[PBEsol+D3(BJ)] PNO [I212121], +0.8% uniaxial strain along [100]: energy relative to the unstrained structure = 0.183 meV atom⁻¹, uniaxial tensile stress (negative in compression) = 0.703 GPa
[DFT-PBEsol] ordered Mg0.5Cd0.25Zn0.25O [#8], +0.5% biaxial strain in the (001) plane: energy relative to the unstrained structure = 0.296 meV atom⁻¹, half-trace of the in-plane stress tensor (compression negative) = 0.736 GPa
[HISS] CdHg5S4Te2 [#156], +1% uniaxial strain along [11-20]: energy relative to the unstrained structure = 0.172 meV atom⁻¹, uniaxial tensile stress (negative in compression) = 0.466 GPa
[DFT (LDA)] AgHg2GaTe4 [I-42m], +1.2% biaxial strain in the (001) plane: energy relative to the unstrained structure = 1.227 meV atom⁻¹, half-trace of the in-plane stress tensor (compression negative) = 0.529 GPa
[DFT-PBEsol] InGaAl2Sb2As2 [Cm], +3.6% uniaxial strain along [010], other dimensions held: energy relative to the unstrained structure = 10.39 meV atom⁻¹, uniaxial tensile stress (negative in compression) = 3.314 GPa
[PET-OMAD-S (machine-learned potential)] ordered Ga0.5Al0.5P [#160], +1.5% biaxial strain in the (0001) plane: energy relative to the unstrained structure = 4.928 meV atom⁻¹, half-trace of the in-plane stress tensor (compression negative) = 2.551 GPa
[SCAN+rVV10] MgZnO2 [P4/mmm], -0.5% uniaxial strain along [110]: energy relative to the unstrained structure = 0.199 meV atom⁻¹, uniaxial tensile stress (negative in compression) = -1.281 GPa
[PBEsol+D3] BaSnF6 [#166], -1% uniaxial strain along [11-20]: energy relative to the unstrained structure = 0.382 meV atom⁻¹, uniaxial tensile stress (negative in compression) = -0.785 GPa